monoclinic BiAsSe in C2/m, under an applied pressure of 1.5 GPa by r²SCAN+D3(BJ) => first-shell As bond distance (max.) 2.453 Å, volumetric change -3.444 %
trigonal Tl3Pd2 in P-3m1 by r²SCAN+D3(BJ) => theoretical VBM–CBM gap 0.0 eV
ZrTiCu in P4/mmm by HSE06 hybrid DFT => cell volume per atom 17 Å³/atom
orthorhombic CdCu2SiS2Te2 in Fmm2, under an applied pressure of 2 GPa by evGW0@r²SCAN => theoretical lowest direct bandgap 1.147 eV
hexagonal PdTi2N in P6_3/mmc by HISS => theoretical VBM–CBM gap 0.0 eV
hexagonal Ga2CuNaO4 in P-6m2 by MACE-MPA-0 (machine-learned potential) (remark: without LO-TO splitting) => ω_max(Γ) 671 cm⁻¹
Cu2CdSiS4 in Pc by DFT (PBEsol) => heat of formation -0.5 eV per atom
tetragonal SnGdN in P4/nmm, under an applied pressure of 1 GPa by DFT (PBEsol) => theoretical VBM–CBM gap 0.0 eV
trigonal SnSeTe in P-3m1, (0001) biaxial strain, ε = -3% by rVV10 (remark: doubtful) => total energy per atom referenced to zero strain 2.252 meV per atom
gray Se, +3% strain along the [0001] axis, no transverse cell relaxation by DFT-LDA (remark: doubtful: it relaxed to a cell whose proportions differ from the given one's by over 8%) => total energy per atom referenced to zero strain 7.144 meV per atom, uniaxial tensile stress (negative in compression) 3.385 GPa
tetragonal MgCdSSe in P-4m2 by r2SCAN meta-GGA => heat of formation -1.2 eV per atom
hexagonal InZnTi4O2 in P-6m2, (10-10) biaxial strain, ε = -2.4% by r2SCAN meta-GGA => near-Fermi-level density of states (DOS, window half-width ≈ 0.2 eV) 0.631 states/eV per atom, total energy per atom referenced to zero strain 13.15 meV per atom, mean in-plane stress (negative in compression) -6.701 GPa